Computed values

clean In0.5Ga0.5As(110) slab, C atom (bonded to H, N and C; one of 2 alike) of intact adsorbed pyridine, at a coverage of 0.69/nm² by r2SCAN on r2SCAN+rVV10 geometries (remark: the alloy is an ordered stand-in) => Bader charge on C in the ground state 0.50 e
loss of one F atom from adsorbed AlFI to the surface, forming AlI* and F*, on Al-terminated NiAl(100) by optB88-vdW//rev-vdW-DF2 (remark: the same calculation in rev-vdW-DF2 missed its lab check) => barrier height from the adsorbed reactant to the transition state 0.27 eV
ScAl in Pm-3m, Fe migration by the vacancy mechanism, on Al's site, paired with a vacancy of Al by optB86b-vdW on r2SCAN geometries (remark: not checked against measurements; the whole cell distorts, so it may depend on the cell's size; an upper bound; activation energies built on it missed their lab check) => E_m (3D) 2.63 eV, highest saddle-point energy for solute jumps, relative to the most stable solute–vacancy pair 2.18 eV
CaF2 (111) surface, reaction Ca(C2H5)* + F* + C2H6(g) → Ca(C2H5)2* + HF(g) at a top Ca atom (originally bonded to 7 F), in-plane supercell area: 1.52 nm2 by RPBE//r2SCAN+rVV10 (remark: not checked against measurements) => reaction energy of the ligand uptake step 3.62 eV
Ni2Al3 in P-3m1, no. 164, vacancy-mediated migration of cadmium, substitutional on the Al site, paired with V_Al by PBEsol on r2SCAN geometries (remark: the same calculation in r2SCAN missed its lab check; an upper bound) => Q at fixed vacancy concentration 0.57 eV
corundum (alumina), La_Al–C_O complex, charge +1, spin 1/2, about C1 symmetry, nucleus: Al with 4 O at 1.75 to 2.14 Å and 1 C at 1.94 Å, 1.94 Å from the atom with the most spin by PBEsol on HSE06 geometries (remark: this charge is never the stable one) => atomic spin population (Voronoi partitioning) 0.030 electrons
ZB indium phosphide, Na_In defect, charge -1, spin 1/2, about C3v symmetry, nucleus: P with 3 In at 2.50 to 2.51 Å and 1 Na at 2.66 Å, 4.55 Å from the atom with the most spin, mean of 3 alike by PBEsol on HSE06 geometries => atomic spin population (Voronoi partitioning) 0.027 electrons
α-cristobalite SiO2(101) with 4.9 single silanols per nm², band of the O-H stretch of hydrogen-bonded OH bonded to Si (the higher in wavenumber of 2 such; one mode per cell) at the reacting site after the step O-Ru(EtCp)* + N2H4 → O-Ru(NHNH2)* + EtCpH (earlier: Ru(EtCp)(dmpd) binds at O-H and loses dmpd as Hdmpd; dmpd = 2,4-dimethylpentadienyl), 1.6 nm² cell by GGA-PBEsol (remark: such values missed their lab check in r2SCAN+rVV10; the product may have lower forms) => harmonic frequency ω 3181 1/cm
the aqueous cleavage of the Si-N bond of SiF3-NHCH3 (a cluster model of SiCN) by water, 3 further explicit waters, in pure water, associative path by ωB97M-V/SMD//B3LYP-D4 (remark: this method missed its lab check) => electronic energy of the fourth transition structure (breaking of the Si–N bond) measured from the reactants at infinite separation -59.8 kJ mol⁻¹, ΔE_el(separated reactants → product complex) -156.3 kJ mol⁻¹
formation of the [Sn(C2H6O7P2)(OH)(H2O)]⁻ anion by H⁺ release from aqueous [Sn(C2H6O7P2)(H2O)2], ligand, in any protonation state: 1-hydroxyethane-1,1-diphosphonate by PBE0-D3(BJ)/SMD//B3LYP-D4 with 12 explicit outer waters (remark: the same calculation in ωB97M-V/SMD missed its lab check; the method's mean absolute error on like measurements is 2.2 log units) => ionisation constant pKa at 25 °C 3.5
Cd-Se bond-breaking step in wet etching of CdSe (modeled by the Cd(OH)(H2O)2-SeH cluster) by liquid water, hydrolytic cleavage in neat water with 3 additional explicit waters by LC-ωPBE-D3(BJ)/SMD//B3LYP-D4 (remark: this method missed its lab check; includes the metal's uptake of water; the metal may hold too few waters) => G_rel of the reactant complex (RC) at 25 °C, with the infinitely separated reactants set to zero -2.3 kJ mol⁻¹, activation free energy ΔG‡ for breaking the Cd-Se bond at 25 °C (referenced to infinitely separated reactants) 52.2 kJ mol⁻¹, free energy of the product complex with respect to the isolated reactants at 25 °C 46.1 kJ mol⁻¹
HBr at the H-terminated 4H-SiC(000-1) surface, one H atom per topmost C, undissociated, 1.02 molecules/nm² by RPBE-D3//r2SCAN+rVV10 (remark: not checked against measurements) => E_ads (negative for stable adsorption) -0.23 eV
Al-substituted Ge dangling-bond site (two Ge and one O back-bonds) near the GeO2/Ge(001) interface, 0.8 Å deep in Ge, measured from interface 1 by TASK (remark: one site in one model; shallow levels aren't counted; the defect moves or rebonds away from this site) => equilibrium charge state for any Fermi level position in the Ge gap -2 e
clean (100) facet of the cubic polymorph of TaN (distorted structure), F atom (bonded to W, and to Ta of the surface; F-W 2.10 Å, F-surface Ta 2.13 Å; one of 4 alike) of intact adsorbed WF6, at a coverage of 0.65/nm² by r2SCAN ΔSCF on r2SCAN+rVV10 geometries (remark: its lab check passed, but had no case like this; the thin slab distorts; the surface is metastable, as it has a lower form; a lower magnetic state wasn't used; the slab is probably too thin, so it may be 0.4 eV off; a bond of the surface opens) => F 1s core-level binding energy (CLBE, Fermi-level reference, aligned to one measured peak) 685.31 eV
amorphous oxide of In and Ga in the atomic ratio 2:1, Ga atom (bonded to 4 O; 3.67 Å from the defect) at an O vacancy (charge 0; the missing O was bonded to 4 In; nearest metals In at 1.8 Å, In at 2.1 Å, In at 2.3 Å, In at 2.7 Å and Ga at 3.7 Å) by LAK on r2SCAN geometries (remark: such values missed their lab check; a learned potential made the glass) => quadrupole interaction constant C_Q of the ⁷¹Ga nucleus 21.0 MHz
SnO2 (amorphous), reaction Sn-O + H2O → Sn-OH + H-O of one molecule with one Sn-O bond, reaction product at one 1.93 Å bond chosen for a low-energy saddle point, where the attacked Sn had 5 O neighbours and the leaving O had 2 Sn, its other bond lying at 128° to this one by r2SCAN+rVV10 (remark: a learned potential made the glass; other bonds change too; the attacked bond doesn't fully break) => net Bader charge of the tin atom under attack 2.60 e, Bader charge of the leaving oxygen -1.30 e, net Bader charge on the reacting molecule's O -1.33 e, atoms-in-molecules (AIM) net charge of the transferred hydrogen 0.66 e
unmodified MgO (100) surface, ordered monolayer of the amine C6H7N (R-NH2 → RNH2*, R = phenyl) by rev-vdW-DF2 (remark: not checked against measurements; a small difference, which magnifies errors; at one density or more, not every molecule is bonded to the surface) => energy change per molecule added on taking the packing density from 3.79 to 4.55 per nm² (negative if energy is released) -0.7 eV
diamond (carbon), Y_C defect, charge 0, spin 1/2, about Cs symmetry, nucleus: C with 4 C at 1.51 to 1.56 Å, 2.19 Å from the atom with the most spin, mean of 2 alike by r2SCAN on HSE06 geometries => atomic spin population (Voronoi partitioning) 0.025 electrons
H⁺-coupled one-electron reduction of aqueous [TiF(OH)(H2O)4]²⁺ to [TiF(H2O)5]²⁺ by LC-ωPBE-D3(BJ)/SMD//B3LYP-D4 with no outer waters (remark: the same calculation in ωB97M-V/SMD missed its lab check; the method's mean absolute error on like measurements is 0.44 V) => standard reduction potential E° versus the standard hydrogen electrode 0.80 V
free-standing (101) slab of tetragonal (P42/nmc) HfO2 with 6 cation layers, indexed on a 3.6 × 3.6 × 5.2 Å cell, with 2 H2O taken up on each face, doped with 2 N for O and 1 O vacancy per 45 Å² cell, dopants in the second cation layer at the face with the lower vacuum level before doping by PBEsol on r2SCAN+rVV10 geometries (remark: not checked against measurements; includes the doped film's leaving its phase) => reaction energy for N doping by NH3 with H2O given off 2.319 eV per N
bare Pt(111) surface, O atom (bonded to Ru, and to Pt of the surface; one of 3 alike) of intact adsorbed RuO4, at a coverage of 0.94/nm² by RPBE ΔSCF on r2SCAN+rVV10 geometries (remark: not checked against measurements) => O 1s binding energy shift relative to O bonded to Ru in gas-phase RuO4 (work function of the adsorbate-free surface added) -3.83 eV
HfZrO4 in Pc, W on Hf's site next to interstitial H, polar orthorhombic phase, Hf and Zr in alternate (001) planes, charge -2, C1 symmetry, atom: the defect's H, with 1 W, 2 O, 1 Zr and 1 Hf as neighbours by r²SCAN => ω_E (stiffest axis, all other atoms clamped) 1971 1/cm, middle principal Einstein frequency of the atom with the rest of the lattice held fixed 1314 1/cm, lowest principal Einstein frequency of the atom with the rest of the lattice held fixed 756 1/cm
ZB GaN containing 37.5% zinc and 12.5% tungsten (cation basis), σ = 0, single SQS configuration, Ga24Zn18W6N48 by HSE06 on r2SCAN+rVV10 geometries (remark: not checked against measurements; a structure has almost no gap, so the k-mesh may be too coarse) => energy difference from the wurtzite phase, E − E_wurtzite -54.1 meV per formula unit
initially bare Rh(111), after adsorbing 16.1 Br per nm², 0.75 nm² cell by r2SCAN+rVV10 (remark: a rebuilt layer, which a real surface needn't reach; from a provisional projection; r2SCAN+rVV10's magnetism here may be an artefact) => Br-Rh ICOHP (avg.), added Br attached to 1 Rh -2.84 eV, average covalent bond order ICOBI between Br and Rh for newly added Br bonded to 1 Rh 0.59
amorphous InGaZnO4 quenched at 3 K/ps, O atom (neighbours Ga at 1.93 Å (which has 5 O), Ga at 1.99 Å (5 O), In at 2.26 Å (6 O), In at 2.27 Å (6 O); 1.67 Å from the defect) at an O vacancy (charge +2; the missing O was bonded to 3 Ga; nearest metals Ga at 1.6 Å, Ga at 2.1 Å, Ga at 2.7 Å, Ga at 2.7 Å and In at 3.2 Å) by LAK with a full core hole on r2SCAN geometries (remark: such values missed their lab check; a learned potential made the glass; includes a lasting rearrangement of the glass) => shift in the O K-edge absorption threshold with respect to the same atom without the defect 0.19 eV, centre-of-gravity shift of the O K-edge absorption spectrum with respect to the same atom in the defect-free cell 0.17 eV
amorphous InGaZnO_x (In/Ga/Zn molar ratio 1/3/6), O atom (bonded to 3 Ga; 2.65 Å from the defect) at an O vacancy holding one H (charge -1; as H on metal; the missing O was bonded to 1 In, 1 Ga and 2 Zn; nearest metals Zn at 1.9 Å, Zn at 2.0 Å, Ga at 2.0 Å, In at 2.2 Å and Zn at 2.8 Å) by HSE06 on r2SCAN geometries (remark: such values missed their lab check; a learned potential made the glass; it may ionize in a larger cell; metals trap two of the electrons, and in HSE06 such forms are almost never as stable as charge +1) => ¹⁷O quadrupole coupling constant (C_Q) 4.90 MHz
aluminum arsenide in F-43m, no. 216, As primary knock-on atom (PKA), primary knock-on atom with 4 bonds to Al, given 29.7 eV of kinetic energy along [-0.2 -1 -0.57], 29° from head-on with a bonded neighbor, aimed 1.2 Å wide of the Al atom 2.1 Å ahead, one 144-atom simulation at 0 K by PBEsol on r2SCAN geometries (remark: not checked against measurements) => maximum potential energy along the trajectory relative to the perfect crystal 20.59 eV
interstitial O near the interface of amorphous HfO2 on amorphous SiO2, 2.1 Å into the amorphous HfO2 from interface 2, bonded to 1 Hf + 1 Si at charge 0, bonded to 2 Hf + 1 Si at charge -2 by TASK (remark: one site in one model; a metastable level in HSE06; the defect moves or rebonds away from this site; its depth differs with its charge; the same calculation in HSE06 missed its lab check) => 0/-1 trap level above the valence band edge of amorphous HfO2 1.40 eV
hexagonal GaN (P63mc) with Al substituting for 2.78% of the Ga atoms (1.2×10²¹ cm⁻³), neutral dopants in a periodic supercell, undoped r2SCAN lattice parameters, without SOC by TASK on r2SCAN geometries (remark: not checked against measurements) => dopant scattering strength for electrons 1.21 eV from the band edge at scattering vector 0.61 Å⁻¹, as rms matrix element times cell volume 21 eV Å³
all-amorphous Al2O3-on-InGaZnO4 stack, O atom (bonded to 1 Ga at 1.90 Å, 1 Zn at 1.97 Å and 2 In at 2.15 to 2.25 Å; 3.2 Å from the defect's centre; 7.0 Å into the amorphous InGaZnO4 from the other interface) at an O vacancy with added 2 H (charge +2; 6.8 Å into the amorphous InGaZnO4 from the interface) in a stack by r2SCAN ΔSCF on HSE06 geometries (remark: atoms' shifts narrowly missed their lab check; one small model of the interface; includes a wider rearrangement of the stack; atoms move off their sites) => oxygen 1s binding energy minus its average over the interior of the amorphous InGaZnO4 lacking the defect 0.55 eV
the intermediate in the aqueous cleavage of the Si-N bond of Si(SiH3)3-NHSiH3 (a cluster model of silicon-rich nitride) by water, 3 further explicit waters, in pure water, associative path; at this point: adduct by B3LYP-D4/C-PCM => silicon–nitrogen separation along the bond to the leaving group 1.814 Å, Si–O bond distance (new bond) 1.834 Å, angle of the new bond relative to the bond to the leaving group 85 degrees
Hf0.5Zr0.5O2:(Sc,W) in the polar Pca2₁ phase, on 12.5% and 6.25% of cation sites respectively, σ = 0, single SQS configuration, Hf13Zr13Sc4W2O64 by GGA-PBEsol => tr(ε^S)/3 (static, relative) 25.6, clamped static relative permittivity along a (long axis) 21.8, ε_22^S (static) 28.3, static dielectric tensor component ε_33 at fixed strain, with 3 along the polar axis c 26.8